According to r²SCAN, Cu2GaInTe4 in I-4 has a κL along a at 300 K (BTE, r2SCAN) of 7.93 W/m·K, a κph(300 K) parallel to b from the Peierls–Boltzmann equation at the r²SCAN level of 7.93 W/m·K, a κL,c(300 K) from DFT (r2SCAN) + phonon BTE of 7.68 W/m·K, a Λ at κ_cum/κL = 0.5 (r2SCAN phonon BTE, 300 K) of 140.7 nm, an isotopically pure average lattice thermal conductivity at 300 K (r2SCAN, BTE) of 7.96 W/m·K and a four-phonon scattering fraction for heat-carrying modes at 300 K from the Boltzmann transport equation with r2SCAN of 14.7 %.
According to r²SCAN, AlNi3YZn in P2/m has a volume per atom of 14.5 Å3/atom.
At the perturbation theory (r²SCAN) level, Be2S3Zn in Fdd2 shows a high-frequency dielectric constant used as input to AMSET of 5.2.
At the r²SCAN level, Al2HgS4 in I-4 shows a largest eigenvalue of κ_lat (r2SCAN, phonon BTE, T = 300 K) of 2.62 W/m·K.
According to r²SCAN, Hf2C in R-3m has a crystal density of 12.50 g/cm³, a cohesive energy of 7.52 eV per atom and a DOS at the Fermi level of 0.651 per eV per atom.
At the r²SCAN+rVV10 level, the CK2N2(001) surface in C2/m shows a specific surface energy of 0.34 J m⁻².
At the Boltzmann equation in r²SCAN level, NdScO3 in Pnma shows a coherence fraction κC/(κP + κC) at 300 K from r2SCAN BTE calculations of 7.93 %, a ratio of largest to smallest principal lattice thermal conductivity at 300 K from the phonon Boltzmann equation at the r²SCAN level of 1.13, a smallest principal value of the lattice thermal conductivity tensor at 300 K from the Boltzmann transport equation with r²SCAN of 4.96 W/m·K, an average phonon broadening relative to mode frequency at 300 K from the BTE with the r2SCAN functional of 2.45 % and an average κL (r2SCAN, 300 K) of 5.21 W/m·K.
According to r²SCAN+rVV10, B12H12Tl2 in Fm-3 has a G-modulus of 6 GPa and a modulus of elasticity in tension of 16 GPa.
At the strained cells' stresses (r²SCAN) level, KLiO2Zn in C2/m shows a P-wave modulus M as provided to AMSET of 116 GPa.
According to HSE06, La2Zr2O7 in Fd-3m has a theoretical smallest direct band-gap energy Eg,dir of 5.65 eV, a crystal density of 6.06 g/cm³ and an energy relative to competing phases of -54 meV atom⁻¹. Experiment gives it a density of 6.05 g/cm³ (pyrochlore, ceramic, theoretical X-ray density, XRD lattice constant).
At the r²SCAN+rVV10 level, Ag3Se4Te in Cmmm shows a heat of formation of -0.06 eV per atom.
According to Boltzmann transport with scattering in proportion to the density of states (r²SCAN's bands fitted to HSE06's, with spin-orbit coupling), GeSe2Sn in Pmc21 (temperature: 600, bands: hse06, doping: 19) has a thermoelectric power for 10¹⁹ electrons/cm³ at 600 K in the DOS scattering model of -296 μV K⁻¹ and a Seebeck coefficient at 600 K and a hole concentration of 10¹⁹ cm⁻³ (scattering rate proportional to the DOS) of 314 μV K⁻¹.
At the r²SCAN level, GaGeMg4Pt2 in P-6m2 shows a G-modulus of 59 GPa and a modulus of elasticity in tension of 148 GPa.
At the r²SCAN level, the (100) surface of Ga2AlP3 in I-4m2 shows a specific surface energy of 0.96 J m⁻².
According to HSE06, HfLa2O5 in Pnma has a theoretical energy band gap of 5.32 eV.
According to Boltzmann equation in the hybrid HSE06, BeHg2Te3 in Cmc21 (temperature: 300) has a mean phonon thermal conductivity at 300 K from Boltzmann transport with the HSE06 hybrid functional of 1.31 W/m·K, a smallest eigenvalue of κ_lat (HSE06, phonon BTE, T = 300 K) of 1.13 W/m·K, a max/min LTC anisotropy at 300 K (DFT-HSE06 + BTE) of 1.35 and a mean ratio of phonon linewidth to phonon frequency at 300 K from the Boltzmann equation with HSE06 force constants of 3.35 %.
At the r²SCAN level, Ir2Si in Pnma shows a heat of formation of -0.49 eV per atom.
According to r²SCAN, CuHf3Si3 in C2/m has a bulk modulus B of 163 GPa.
According to r²SCAN+rVV10, CaIn in Pm-3m has a crystal density of 4.62 g/cm³, an energy relative to competing phases of 8 meV atom⁻¹, a cohesive energy of 3.01 eV per atom and a DOS at the Fermi level of 0.42 per eV per atom.
According to r²SCANh, Bi12HfO20 in I23 (remark: without LO-TO splitting) has a top zone-centre optical mode of 705 cm⁻¹.
At the r²SCAN level, BaCu2GeS4 in P3121 shows a κL along a at 300 K (BTE, r2SCAN) of 1.84 W/m·K, a κph(300 K) parallel to b from the Peierls–Boltzmann equation at the r²SCAN level of 1.84 W/m·K, a κL,c(300 K) from DFT (r2SCAN) + phonon BTE of 1.71 W/m·K, a Λ at κ_cum/κL = 0.5 (r2SCAN phonon BTE, 300 K) of 58.0 nm, an isotopically pure average lattice thermal conductivity at 300 K (r2SCAN, BTE) of 1.80 W/m·K and a four-phonon scattering fraction for heat-carrying modes at 300 K from the Boltzmann transport equation with r2SCAN of 8.4 %.
At the r²SCAN+rVV10 level, AuIrTe4 in P2/m shows a crystal density of 9.38 g/cm³, an energy relative to competing phases of -24 meV atom⁻¹, a cohesive energy of 3.81 eV per atom and a DOS at the Fermi level of 0.14 per eV per atom.
At the r²SCAN level, GeNa2O4Zn in P2/m shows a heat of formation of -1.80 eV per atom.
At the Meep, on r²SCAN level, CaGe2Pd2 in I4/mmm shows a wire-grid polarizer extinction ratio at 365 nm of 19.4 dB and a 365 nm transmittance as a wire-grid polarizer of 64 %.